Calculated properties

clean InP(110), recoil ejection of In from the surface, kick 25° from the outward normal at a random open azimuth to the In atom with 3 In-P bonds to the surface, 0.64 Å below the highest atom, 1.47 nm² cell at 0 K, single trajectory after a 6.631 eV recoil by r2SCAN molecular dynamics -> force pulling the In back (at 18.98 fs) 1.89 eV/Å, force pulling the In back (at 37.04 fs) 2.35 eV/Å, force pulling the In back (at 57.46 fs) 1.13 eV/Å, force pulling the In back (at 79.76 fs) 0.82 eV/Å, force pulling the In back (at 103.83 fs) 0.91 eV/Å, force pulling the In back (at 133.05 fs) 0.86 eV/Å